We ran BEEF-vdW on Ni1 Ru2 Ti1 in P4/mmm (remark: without LO-TO splitting) and found that its highest Γ-point phonon frequency is 245 cm^-1.

We ran SevenNet-0 (machine-learned potential) on Bi2 Ni1 O9 Sr3 in P-3m1 (remark: without LO-TO splitting) and found that its highest Γ-point phonon frequency is 646 cm^-1.

We ran SevenNet-l3i5 (machine-learned potential) on In2 La2 O1 Y2 in I4/mmm (remark: without LO-TO splitting) and found that its highest Γ-point phonon frequency is 222 cm^-1.

We ran PET-MAD-S 1.6 (machine-learned potential) on Ag1 Ba2 F2 Li1 Te2 in P-4m2 (remark: without LO-TO splitting) and found that its highest Γ-point phonon frequency is 311 cm^-1.

When Cd1 Mg2 S2 Se1 in R3m is calculated with PET-OMAD-S (machine-learned potential) (remark: without LO-TO splitting), the highest Γ-point phonon frequency is 330 cm^-1.

When Ni1 Ru2 in Pnma is calculated with MACE-MPA-0 (machine-learned potential) (remark: without LO-TO splitting), the highest Γ-point phonon frequency is 187 cm^-1.

When Ti3Ag3Ir2 in R-3m is calculated with SevenNet-l3i5 (machine-learned potential) (remark: without LO-TO splitting), the highest Γ-point phonon frequency is 210 cm^-1.

We ran MACE-MPA-0 (machine-learned potential) on LaAg4Al2 in I4/mmm (remark: without LO-TO splitting) and found that its highest Γ-point phonon frequency is 316 cm^-1.